Computed values

r2SCAN+rVV10 gives the reaction SiH2(NEt2)2 → SiH(NEt2)2* + H* (SiH2(NEt2)2 = bis(diethylamino)silane) at a full inhibitor layer of aniline (bound by aniline → C6H6N* + ½ H2; 2.0 per nm²), less one molecule per cell, on bare (110) face of tungsten (lateral cell area: 1.48 nm²) a Bader charge of the reacting W atom at the transition state of 0.13 e, a Bader charge of the reacting Si atom at the transition state of 1.81 e and a Bader charge of the reacting H atom at the transition state of -0.38 e.